Computed values

| Formula | Method | Remark | Result |
|---|---|---|---|
| crystalline W₃Pt deposited on amorphous ZrO₂, with 4.5 O/nm² at the interface | r2SCAN with HSE06 band edges | a learned potential made the glass; doubtful | p-SBH 3.396 eV |
| film of amorphous B₀.₈Mg₀.₂O₁.₄ on GaN | r2SCAN with hybrid band edges | a learned potential made the glass | valence-edge offset (barrier for holes) 1.617 eV |
| crystalline Ti₃Mo deposited on amorphous Al₂O₃, with 2 O/nm² at the interface | r2SCAN with HSE06 band edges | a learned potential made the glass; doubtful | p-SBH 4.531 eV |
| monoclinic Nb₂Se(001)/sillenite-type Bi₁₂SiO₂₀(110) contact | r2SCAN+rVV10 with HSE06 band edges | this method failed a lab check: a barrier's change between two metals on one substrate | p-SBH 3.23 eV |
| largely disordered HfLa deposited on amorphous ZrO₂ | r2SCAN with HSE06 band edges | a learned potential made the glass; doubtful | p-SBH 4.396 eV |
| largely disordered Y₃Sc deposited on amorphous Al₂O₃, with 7 O/nm² at the interface | r2SCAN with HSE06 band edges | a learned potential made the glass; doubtful | p-SBH 5.12 eV |
| film of amorphous Zn₀.₇Hf₀.₃O₁.₃ on 4H-SiC | r2SCAN with hybrid band edges | a learned potential made the glass | valence-edge offset (barrier for holes) 1.787 eV |
| crystalline TiC deposited on amorphous HfO₂, with 4.5 O/nm² at the interface | r2SCAN with HSE06 band edges | a learned potential made the glass; doubtful | p-SBH 4.431 eV |